{"formula": "bare monoclinic HfO2(001)", "case": "O atom (bonded to C, and to Hf of the surface) of intact adsorbed CO, coverage 0.95 per nm²", "xc": "r²SCAN+rVV10", "remark": "the surface is metastable, as it has a lower form; a bond of the surface opens", "length of the O–C bond [Å]": 1.27, "adsorbate–surface O–Hf bond length [Å]": 2.10, "height z (z = 0 at the top heavy atom of the adsorbate-free surface) [Å]": 0.5}
{"formula": "clean Cu(111)", "case": "O atom (in C5O5W; bonded to C; one of 5 alike) of the adsorbed product of the step W(CO)6 → W(CO)5* + CO*, adsorbate coverage of 1.14 per nm²", "xc": "r²SCAN+rVV10", "remark": "the product may have lower forms", "length of the O–C bond [Å]": 1.15, "height z (z = 0 at the top heavy atom of the adsorbate-free surface) [Å]": 2.8}
{"formula": "clean Ru(0001)", "case": "O atom (in C5O5W; bonded to C; one of 3 alike) of the adsorbed product of the step W(CO)6 → W(CO)5* + CO*, adsorbate coverage of 0.99 per nm²", "xc": "r²SCAN+rVV10", "remark": "the product may have lower forms", "length of the O–C bond [Å]": 1.14, "height z (z = 0 at the top heavy atom of the adsorbate-free surface) [Å]": 4.9}
{"formula": "bare β-Si3N4 (0001) surface", "case": "O atom (bonded to C and Ti, and to Si of the surface; one of 2 alike) of intact adsorbed Ti(OiPr)4, adsorbate coverage of 0.67 per nm²", "xc": "r²SCAN+rVV10", "remark": "the surface is metastable, as it has a lower form", "length of the O–C bond [Å]": 1.50, "length of the O–Ti bond [Å]": 2.06, "adsorbate–surface O–Si bond length [Å]": 1.73, "height z (z = 0 at the top heavy atom of the adsorbate-free surface) [Å]": 1.2}
{"formula": "bare Al(111)", "case": "O atom (in CO; bonded to C) of the adsorbed product of the step Ni(CO)4 → Ni(CO)3* + CO*, coverage 0.91 per nm²", "xc": "r²SCAN+rVV10", "remark": "the product may have lower forms", "length of the O–C bond [Å]": 1.15, "height z (z = 0 at the top heavy atom of the adsorbate-free surface) [Å]": 3.1}
{"formula": "hydroxylated h-La2O3(0001) with 10.0 OH nm⁻²", "case": "O atom (in CHO2; bonded to C; accepting an H bond from O) of reacted HCOOH (split into CHO2 (on La) and H (on O)), adsorbate coverage of 0.83 per nm²", "xc": "r²SCAN+rVV10", "remark": "one of several forms of this termination; the surface is metastable, as it has a lower form; other products may be lower", "length of the O–C bond [Å]": 1.24, "accepted H-bond length (H···acceptor, O donor) [Å]": 1.67, "height z (z = 0 at the top heavy atom of the adsorbate-free surface) [Å]": 1.8}
{"formula": "clean C54 TiSi2(001) surface", "case": "O atom (bonded to C, and to Ti of the surface; one of 4 alike) of intact adsorbed dicobalt hexacarbonyl tert-butylacetylene, adsorbate coverage of 0.64 per nm²", "xc": "r²SCAN+rVV10", "remark": "the thin slab distorts; the surface is metastable, as it has a lower form; partly dissociated, with a bond stretched by over 18%", "length of the O–C bond [Å]": 1.32, "adsorbate–surface O–Ti bond length [Å]": 1.95, "height z (z = 0 at the top heavy atom of the adsorbate-free surface) [Å]": 1.9}
{"formula": "hydroxylated wurtzite ZnO(10-10), with 3.0 terminal OH, 3.0 bridging OH and 3.0 H2O per nm²", "case": "O atom (in C9H21O3Ti; bonded to C and Ti; accepting an H bond from O; one of 3 alike) of the adsorbed product of the step O-H* + Ti(OiPr)4 → O-Ti(OiPr)3* + iPrOH, coverage 0.75 per nm²", "xc": "r²SCAN+rVV10", "remark": "the product may have lower forms", "length of the O–C bond [Å]": 1.43, "length of the O–Ti bond [Å]": 1.88, "accepted H-bond length (H···acceptor, O donor) [Å]": 1.70, "height z (z = 0 at the top heavy atom of the adsorbate-free surface) [Å]": 2.2}
{"formula": "OH-terminated bixbyite In2O3(111) with a bridging OH density of 3.4 nm⁻²", "case": "O atom (in C2H3O2; bonded to C, and to In of the surface; one of 2 alike) of the adsorbed product of the step OH* + AcOH → OAc* + H2O, adsorbate coverage of 0.56 per nm²", "xc": "r²SCAN+rVV10", "remark": "the product may have lower forms", "length of the O–C bond [Å]": 1.25, "adsorbate–surface O–In bond length [Å]": 2.20, "height z (z = 0 at the top heavy atom of the adsorbate-free surface) [Å]": 0.6}